compound & system & theory & result \\
\hline
clean InP(110) slab & etch step CCl4(g) → CCl3 (near the surface, with no covalent bond to it) + Cl (on 1 In) (CCl4 breaking its C-Cl bond), A = 1.47 nm² per surface cell & r2SCAN+rVV10 & Bader charge on the reacting In atom in the transition state 1.04 e; Bader charge on the reacting C atom in the transition state 0.47 e; Bader charge on the reacting Cl atom in the transition state -0.52 e \\
InN (112̄0) surface, otherwise clean & reaction H2O(g) + CH3* → OH* + CH4(g) (exchange with a surface group; the molecule's H atom bonds to the surface group's C atom, and the rest of the molecule stays on the surface) at a surface In atom, neighbouring N atom carrying H, lateral cell area 1.40 nm² & r2SCAN+rVV10 & Bader charge on the reacting In atom in the transition state 1.56 e; Bader charge on the reacting C atom in the transition state -0.47 e; Bader charge on the reacting O atom in the transition state -1.23 e; Bader charge on the reacting H atom in the transition state 0.43 e \\